compound  symmetry  functional  result
CsCl-type KBr(221) slab  -  DFT (r2SCAN)  surface energy 0.21 J m-2
Hf8C3N4  C2/m  DFT (r2SCAN)  D<sub>calc</sub> 13.20 g/cm³; energy above the lowest-energy combination of other phases 25 meV per atom; atomisation energy per atom 7.70 eV/atom; DOS at the Fermi level 0.18 per eV per atom
Na<sub>7</sub>Al<sub>3</sub>O<sub>8</sub>  P-1  r2SCAN+rVV10  rigidity modulus 40 GPa; Young's modulus E 100 GPa
TlSeS(31-1) slab  C2  r2SCAN+rVV10  surface energy 0.31 J m-2